Computed values

1. SiF2 on H-terminated Si0.5Ge0.5(100)-(2×1), with one H per dimer atom, molecular adsorption, coverage 0.82 nm⁻²: r2SCAN+rVV10 (remark: one random arrangement of the alloy; at best metastable, as a reacted form is lower in r2SCAN+rVV10) surface preparation energy (distortion to the adsorption geometry) 0.10 eV, deformation energy of the adsorbate 0.03 eV, adsorbate-surface interaction energy E_int at the adsorbed geometry -0.61 eV, Ec^nl contribution to E_ads -0.20 eV, ΔE_ZPE on adsorption 0.03 eV, highest-frequency harmonic mode of the adsorbate 779 cm⁻¹
2. gaseous Rh(EtCp)(cod), name: (1,5-cyclooctadiene)(ethylcyclopentadienyl)rhodium: ωB97M-V//ωB97X-D3(BJ) (remark: not checked against measurements) vertical ionization energy 6.88 eV, adiabatic ionization energy (AIE) 6.37 eV
3. NH2/NH-terminated β-Si3N4(0001) with 6.0 NH2 nm⁻² and 6.0 NH nm⁻², C atom (in C9H21O3Ti; bonded to 3 H and C; one of 6 alike) of the adsorbed product of the step N-H* + Ti(OiPr)4 → N-Ti(OiPr)3* + iPrOH, adsorbed at a surface density of 0.67 × 10¹⁴ per cm²: r2SCAN+rVV10 (remark: the product may have lower forms) bonded C–H distance 1.09 angstrom, bond length d(C-C) 1.52 angstrom, Δz above the uppermost heavy atom of the adsorbate-free surface 3.0 angstrom
4. gallium arsenide (GaAs) [F-43m, No. 216], Zr_Ga at the (111) intrinsic stacking fault, charge q = +1, vs. the same site in the bulk on the polar fault's lower-energy side: HSE06 on r2SCAN geometries (VASP) (remark: not checked against measurements; uncertain by about 0.005 eV from the potential step across the fault) E_seg (hexagonal stacking, 0.4 Å from the fault midplane toward the cation face) -0.155 eV, relative energy of the site in a hexagonally stacked layer 2.9 Å from the fault centre towards the anion-terminated face -0.091 eV
5. reaction Ru(CH2CHCHCH2)(CO)3(g) + 3 CH3OH(g) → Ru(s) + CH2CHCHCH2(g) + 6 HCHO(g): CCSD(T) with measured sublimation enthalpies ΔH_298K for the reaction 4.72 eV
6. BCl3(ads) on clean Al(111), molecular adsorption, coverage 0.91 nm⁻²: rev-vdW-DF2 minimum B-Al distance between adsorbate B and surface Al 2.22 angstrom
7. rock salt GaN with Y on 33.3% of the cation sites, stress-free, one quasi-random Ga32Y16N48 cell: r2SCAN+rVV10 (remark: not checked against measurements) lattice parameter a 4.558 angstrom
8. amorphous InGaZnO4 of low density (5.53 g/cm³), O atom (bonded to 1 In, 1 Ga and 2 Zn; 2.59 Å from the defect) at an O vacancy holding two H (charge 0; as two H on metals; the missing O was bonded to 2 In and 1 Zn; nearest metals In at 2.0 Å, Zn at 2.1 Å, In at 2.1 Å, Zn at 3.6 Å and Zn at 3.6 Å): DFT-r2SCAN (remark: such values missed their lab check; a learned potential made the glass; the sign means little, as η is near 1) ¹⁷O quadrupole coupling C_Q (eQV_zz/h) -2.69 MHz, η (EFG) 0.93
9. H-Ge(100) surface (2×1, 1 H on each dimer atom), etch step (*Ge)2(*GeH)GeH + HCl(g) → (*Ge)(*GeH)GeHCl + *GeH (HCl breaking the Ge-Ge back bond), periodic slab with a lateral area of 1.28 nm²: HSE06-D3(BJ)//r2SCAN+rVV10 (remark: r2SCAN+rVV10 missed its lab check on barriers; a lower path may exist) activation barrier relative to the adsorbed reactants 1.48 eV, transition-state energy relative to the separated reactants 1.23 eV, energy barrier for the reverse reaction 1.07 eV, overall forward barrier (maximum energy rise between any two states in reaction order) 1.48 eV
10. conversion of adsorbed CH3C(O)CHC(CH2)O and adsorbed oxygen into adsorbed CH2C(O)CHC(CH2)O and adsorbed OH on Co(0001): rev-vdW-DF2 (remark: this method missed its lab check; the barrier may be too low, as DFT didn't follow the whole path) barrier height from the separately adsorbed reactants 1.02 eV
11. Si2Cl6 on Co/Si-terminated CoSi2(110): rev-vdW-DF2 zero-point energy change on adsorption (ΔZPE) 0.01 eV, net adsorbate charge (Bader partitioning of the electron density) -0.07 e, work function shift on adsorption at 1 adsorbate per 1.21 nm² -0.45 eV, harmonic ν_max of the adsorbate 583 cm⁻¹
12. Al3Ni [Pnma, No. 62], migration of a lattice Al atom into a neighboring V_Al site, migration between crystallographically equivalent aluminum sites (8d) 2.73 Å apart, Δr = (0.16, 0.11, 0.5) in reduced coordinates: DFT-PBEsol (remark: not checked against measurements) saddle-point energy relative to the initial state 0.33 eV
13. zinc-blende InP [F-43m], B migration by the vacancy mechanism, path: the lowest for long-range travel, on In's site, paired with a vacancy of In, charge -3: DFT-r2SCAN activation energy for migration 2.72 eV
14. wurtzite ZnO with Al on 8.33% of the cation sites and compensating vacancies on 4.17% of the cation sites, stress-free, one quasi-random Zn42Al4O48 cell: DFT (LDA) (remark: not checked against measurements) lattice parameter a 3.179 angstrom, c-axis lattice parameter 5.112 angstrom
15. aqueous species Ni(C2H4NO2)(H2O)4⁺, octahedral, triplet, ligand bound by 1 O on N and 1 carbonyl O, protonated at amide N; ligand, in any protonation state: acetohydroxamate: B3LYP-D4/C-PCM with 12 explicit outer waters mean bond length from Ni to the ligand's O on N 2.048 Å, mean bond length from Ni to the ligand's carbonyl O 2.078 Å, average nickel–water bond length 2.108 angstrom, number of H-bonds donated to outer-shell waters 9, number of H-bonds accepted by the solute from the outer waters 5
16. first transition state in the aqueous cleavage of the Si-Si bond of Si(SiH3)(PH2)(OH)-SiH3 (a cluster model of silicon with phosphorus) by F⁻, 3 further explicit waters, etchant at 1 mol/L, associative path; at this point: Si-F forms: ωB97M-V/SMD//B3LYP-D4 Si-Si Wiberg bond order (bond to the leaving group) 0.93, intrinsic atomic orbital partial charge on the central silicon atom 0.77 e, IAO partial charge of the leaving silicon atom 0.34 e, Si-F Wiberg bond order (forming bond) 0.18